Computed values

The reaction O-Hf(C5H5)(NMe2)2* + iPrOH → O-Hf(C5H5)(NMe2)(OiPr)* + HNMe2 (co-reactant's ligand exchange; following O-H* + HfCp(NMe2)3 → O-Hf(C5H5)(NMe2)2* + HNMe2; the grafted Hf is bonded to one O of the surface) on hydroxylated α-cristobalite SiO2(101) with 4.9 single silanols per nm² (periodic surface cell, 1.63 nm²) was studied in HSE06-D3(BJ)//r2SCAN+rVV10 (remark: r2SCAN+rVV10 missed its lab check on barriers; a higher saddle may lie on the way; a lower path may exist; other bonds change too), where its reverse barrier (from the adsorbed products) equals 1.13 eV. An O atom (neighbours Ga at 1.86 Å (which has 4 O), Ga at 1.91 Å (5 O), Zn at 2.00 Å (4 O)) in amorphous InGaZnO4 (cooled at 3 K/ps) (defect-free, quenched sample 3, 1 eV broadening, energy scale calibrated to ZnO's measured peak) was studied in r2SCAN with a full core hole (remark: such values missed their lab check; a learned potential made the glass), where its onset of the O K-edge absorption (where the cross-section reaches 0.25 Mb) equals 532.48 eV, its centroid of the O K-edge absorption (over 528 to 548 eV) equals 538.66 eV, its peak energy of the O K-edge absorption (1st of 3 peaks) equals 534.9 eV, its peak energy of the O K-edge absorption (2nd of 3 peaks) equals 538.7 eV and its peak energy of the O K-edge absorption (3rd of 3 peaks) equals 540.5 eV. Within r2SCAN on r2SCAN+rVV10 geometries, a Cl atom (bonded to Si, and to Ru of the surface) of intact adsorbed Si(nPr)Cl3 on 0.25 ML O(hcp)/Ru(0001)-(2×2) (coverage 0.99 × 10¹⁴ cm⁻²) (remark: at best metastable, as a reacted form is lower) is found to have a Bader charge of Cl (ground state) of -0.71 e, a Bader charge of Cl (with the core hole, counting its charge) of -0.10 e and an adsorbate's gain of Bader electrons with the core hole (which overstates the charge transfer) of 0.40. A Ru interstitial defect (Ru_i) in baddeleyite-type hafnium dioxide (total spin moment of 1 μB in the +1 charge state and 0 μB in the 0 charge state) was studied in r²SCAN (remark: such values missed their lab check), where its emission width at 0 K (electron capture at charge +1) equals 0.44 eV. HF on Mo(321) was studied in detailed balance with unit sticking on optB88-vdW//rev-vdW-DF2 (remark: the same calculation in rev-vdW-DF2 missed its lab check on binding energies), where its log10 of the desorption rate constant in s⁻¹ (200 °C) equals 8.8, its log10 of the desorption rate constant in s⁻¹ (300 °C) equals 9.8 and its log10 of the desorption rate constant in s⁻¹ (400 °C) equals 10.5. An ordered substitutional alloy with As occupying 1/16 of the Si sites in Si (silicon) (space group Fd-3m, cubic) (Si15As (F-43m), uncharged cell, stretched in the [111] direction with all other strains free to relax) was studied in r²SCAN, where its true tensile stress (at 15% tensile strain) equals 17.2 GPa, its true tensile stress (at 17.5% tensile strain) equals 17.6 GPa, its true tensile stress (at 20% tensile strain) equals 17.5 GPa and its true tensile stress (at 22.5% tensile strain) equals 16.2 GPa.